Q: What does r²SCAN+D3(BJ) give for α-alane (aluminum hydride) (remark: doubtful: it includes the strain energy of another functional's geometry)?
A: The formation energy is -0.07 eV per atom.
In experiments on it, the formation enthalpy is -0.0295 eV/atom (hexagonal, 298 K).

Q: What does GGA-PBE give for MgCdZn6O8 (Cm, no. 8) (remark: doubtful: it includes the strain energy of another functional's geometry)?
A: The formation energy is -1.50 eV per atom.

Task: estimate the MACE-MPA-0 (machine-learned potential) result for SnCO4 (I-4, no. 82).
Answer: formation energy -1.35 eV per atom

Task: estimate the PET-MAD-S 1.6 (machine-learned potential) result for CdHgZn2S4 (Cm, no. 8).
Answer: formation energy -0.74 eV per atom

Q: What does GGA-PBEsol give for an isolated sheet of Bi4Sb2S9?
A: The formation energy is -0.33 eV per atom.

Q: What does GGA-PBEsol give for MgVF5 (C2/c, no. 15)?
A: The formation energy is -3.06 eV per atom.

Task: estimate the optB88-vdW result for ZrGeHf4O12 (I222, no. 23) (remark: doubtful: it includes the strain energy of another functional's geometry).
Answer: formation energy -3.15 eV per atom

Task: estimate the r²SCAN result for cobalt(II) selenide (P63/mmc, no. 194) (remark: doubtful: it includes the strain energy of another functional's geometry).
Answer: formation energy -0.08 eV per atom
Experimentally, it has a formation enthalpy of -14.6 kcal/mol (298 K).

Q: What does PET-OMAD-S (machine-learned potential) give for La3YSe4 (Pm-3m)?
A: The formation energy is -1.85 eV per atom.

Q: What does GGA-PBE give for Mn3NiTe4 (P2/m, no. 10)?
A: The formation energy is -0.10 eV per atom.

Task: estimate the r²SCAN+rVV10 result for YSc2AlO6 (R3, no. 146).
Answer: formation energy -3.68 eV per atom

Q: What does GGA-PBEsol give for Ga2Al3P2As3 (Cm, no. 8)?
A: The formation energy is -0.42 eV per atom.

Task: estimate the GGA-PBEsol result for Si4SnGe3 (P-43m, no. 215).
Answer: formation energy 0.07 eV per atom

Q: What does PW91 give for Mg2SSe (P3m1, no. 156) (remark: doubtful: it includes the strain energy of another functional's geometry)?
A: The formation energy is -1.39 eV per atom.

Task: estimate the GGA-PBEsol result for Mg2NiZnSn2 (R3m, no. 160).
Answer: formation energy -0.24 eV per atom

Task: estimate the PBE+D3(BJ) result for Ga2TeSe (Cm).
Answer: formation energy -0.43 eV per atom

Q: What does AM05+SOC give for Ti3Ta2Ru5 (P2/m) (remark: doubtful: it includes the strain energy of another functional's geometry)?
A: The formation energy is -0.55 eV per atom.

Q: What does MACE-MPA-0 (machine-learned potential) give for AgIn2 (P-3m1, no. 164)?
A: The formation energy is 0.01 eV per atom.

Task: estimate the GGA-PBEsol result for Fe3Cu (Pm-3m, no. 221).
Answer: formation energy 0.14 eV per atom

Task: estimate the LDA result for an isolated sheet of TlGaSSe (P3m1, no. 156) (1L).
Answer: formation energy -0.34 eV per atom

Q: What does WC give for HfTiSiGeO8 (I-4m2, no. 119)?
A: The formation energy is -2.89 eV per atom.

Q: What does MACE-MPA-0 (machine-learned potential) give for Li2BaSi (Pmmn, no. 59)?
A: The formation energy is -0.28 eV per atom.

Task: estimate the GGA-PBE result for orthorhombic chromium vanadate (remark: doubtful: it includes the strain energy of another functional's geometry).
Answer: formation energy -2.27 eV per atom

Task: estimate the GGA-PBE result for MoCrSiGe (P21).
Answer: formation energy -0.15 eV per atom

Q: What does GGA-PBEsol give for NiPdPt2Co4O8 (C2/m, no. 12) (remark: doubtful: it includes the strain energy of another functional's geometry)?
A: The formation energy is -0.91 eV per atom.

Task: estimate the PET-OMat-S (machine-learned potential) result for anti-NiAs-type niobium nitride.
Answer: formation energy -0.94 eV per atom
Experimentally, NbN (phase not stated) has a formation enthalpy of -56.2 kcal/mol, or -1.22 eV/atom (298 K).

Task: estimate the SCAN result for Zr2TaRuO8 (Imm2, no. 44) (remark: doubtful: it includes the strain energy of another functional's geometry).
Answer: formation energy -2.97 eV per atom

Q: What does PET-MAD-S 1.6+D3(BJ) (machine-learned potential) give for Al7InP6As2 (C2, no. 5)?
A: The formation energy is -0.64 eV per atom.

Q: What does WC give for PdPtTe2 (P-3m1, no. 164) (remark: doubtful: it includes the strain energy of another functional's geometry)?
A: The formation energy is -0.32 eV per atom.

Task: estimate the MACE-MPA-0 (machine-learned potential) result for Al3GaSb4 (P3m1).
Answer: formation energy -0.17 eV per atom

Q: What does GGA-PBE give for CuPt-type Ga2AsSb?
A: The formation energy is -0.23 eV per atom.

Q: What does PBEsol+D3(BJ) give for Cd2HgCl6 (C2/m, no. 12) (remark: doubtful: it includes the strain energy of another functional's geometry)?
A: The formation energy is -1.03 eV per atom.